Simulation summary

Q: What does PET-OMAD-S (machine-learned potential) give for ReSTe [F-43m]?
A: The ΔEf is -0.41 eV/atom.

Task: estimate the MACE-MPA-0 (machine-learned potential) result for tetragonal LaRhSi3 [I4mm, No. 107].
Answer: ΔEf -0.85 eV/atom

Q: What does r2SCAN+SOC give for monoclinic TlAlPAs [Pm, No. 6] (remark: doubtful: it includes the strain energy of another functional's geometry)?
A: The ΔEf is -0.25 eV/atom.

Task: estimate the r²SCAN result for orthorhombic TaNb3S8 [Cmmm, No. 65].
Answer: ΔEf -1.08 eV/atom

Task: estimate the GGA-PBE result for θ-Al2O3 [C2/m, No. 12].
Answer: ΔEf -2.97 eV/atom
In experiments on Al2O3 (corundum (α), R-3c), the formation enthalpy is -399.09 kcal/mol, or -3.4612 eV/atom (298 K).

Q: What does r²SCAN give for monoclinic AlTaO4 [C2/m, No. 12]?
A: The ΔEf is -3.24 eV/atom.

Q: What does GGA-PBE give for Al6As5P [P31m]?
A: The ΔEf is -0.51 eV/atom.

Q: What does PET-OMat-S (machine-learned potential) give for monoclinic InAlB2Sb4 [Cm, No. 8]?
A: The ΔEf is 0.37 eV/atom.